Task: estimate the DFT-PBEsol result for Pd₂CaAs in Pnma.
Answer: mean atomic volume 18.0 Å3/atom

Task: estimate the DFT (r2SCAN) result for ordered Hf₀.₇₅Zr₀.₂₅ in P-6m2.
Answer: E_f 0.00 eV atom⁻¹

Task: estimate the DFT (r2SCAN) result for GaLa₃Se₆ in Cmc2₁.
Answer: bulk modulus B 51 GPa

Q: What does DFT (r2SCAN) give for the (11-2) surface of Ba3FeNb2O9 in P-3m1?
A: The E_surf is 0.94 J m⁻².

Task: estimate the r2SCAN+rVV10 result for Cd₃Cs₂Te₄ in Ibam.
Answer: net magnetization 0.00 μB per atom

Q: What does r2SCAN+rVV10 give for LuCo3NiB in P6/mmm?
A: The Wulff-shape surface energy Σγ_hkl A_hkl/ΣA_hkl is 2.54 J m⁻², the fraction of the Wulff shape covered by the predominant {hkl} family is 35 %, the equilibrium crystal shape (ECS) flatness is 1, the particle elongation (Gibbs–Wulff construction) is 1.03, the sphericity Ψ of the equilibrium particle shape is 0.97 and the ΔEf (5 nm particle) is -0.033 eV atom⁻¹.

Task: estimate the the study of a defect (r2SCAN+rVV10, against HSE06's band edges) result for interstitial Li in Sc2TeS2 in Immm.
Answer: defect formation energy E_f (EF at midgap, most favorable chemical potentials) -0.19 eV and formation energy of the interstitial with the Fermi level at midgap, referenced to the pure element -1.91 eV

Task: estimate the DFT-PBEsol result for Ga₂MgSiN₄ in Pmn2₁.
Answer: bulk modulus B 185 GPa

Q: What does DFT (r2SCAN) give for interstitial F in MnCo7 in Fm-3m?
A: The F binding energy (one added atom) is -0.22 eV, the relaxation volume of one F interstitial is 13.8 Å3 and the change in total magnetization of the cell upon insertion of one F atom is 0.72 μB.

Q: What does DFT (r2SCAN) give for MnIn8Ga7Al16O48 in C2?
A: The E_f is -2.53 eV atom⁻¹.

Q: What does DFT (r2SCAN) give for Ga₂PtDy in Cmcm?
A: The crystal density is 11.34 g/cm^3, the decomposition energy ΔEd (compound minus competing phases) is -38 meV per atom and the Fermi-level density of states is 0.35 per eV per atom.

Q: What does the study of doping limits (r2SCAN, against HSE06's band edges) give for Lu2WO6 in P2/c?
A: The p-type doping limit above the VBM is 1.50 eV.

Task: estimate the HSE06+D3 result for PbGeS2 in Pmc21.
Answer: mean atomic volume 22.1 Å3/atom

Q: What does an estimate of Ce³⁺'s light (r2SCAN+U ΔSCF and a learned potential's force constants, scaled to measurement) give for Ba2Mg2(PO4)2(SeO3) in P21/c?
A: The est. Ce(III) 5d-to-4f transition energy in emission is 3.87 eV.

Q: What does HSE06, with r2SCAN's spin-orbit correction give for rhombohedral MoS₂ (light: sun, lifetime: 1, gap: HSE06, bands: semilocal)?
A: The calculated absorber band gap in the cell is 1.21 eV.

Task: estimate the DFT (r2SCAN) result for the (021) surface of CrB-type HfAl in Cmcm.
Answer: electron work function 4.48 eV